crystal	symmetry	method	volume per atom [Å³/atom]
rhombohedral Ti<sub>2</sub>V<sub>2</sub>C<sub>3</sub>N	R-3m, rhombohedral	SevenNet-l3i5 (machine-learned potential)	9.4